DFT results

AgLi₂I₃ (space group Cmc2₁, no. 36) by HSE06 => calculated least direct gap 4.18 eV, density 4.11 g/cm³
NdOBr (space group P4/nmm), (001) surface by r2SCAN+rVV10 => adsorption energy of H2O by the try's functional -0.60 eV
Mo₂KO₄F₅ (space group Pmn2₁, no. 31) by HSE06+D3 => calculated least direct gap 5.41 eV, calculated band gap with spin-orbit coupling 4.48 eV, density 3.75 g/cm³, energy above competing phases 3 meV/atom
CuAg₂₄Ca₇F₄₈ (space group Cmm2, no. 35) by HSE06 => calculated band gap 0.32 eV
Rh₃CsO₆ (space group Cmcm, no. 63) by r2SCAN => energy of formation -1.10 eV/atom
Pb₂Hf₄C₃ (space group P3̄m1, no. 164) by r2SCAN => density 12.14 g/cm³, energy above competing phases 53 meV/atom, cohesive energy 6.76 eV/atom, states at Fermi level 0.49 per eV per atom
Au₂Ta₃C₂ (space group P3̄m1, no. 164) by r2SCAN => density 16.10 g/cm³, energy above competing phases 27 meV/atom, cohesive energy 7.04 eV/atom, states at Fermi level 0.54 per eV per atom
GaKTe₂ (space group Fdd2, no. 43) by r2SCAN+rVV10 => energy of formation -0.79 eV/atom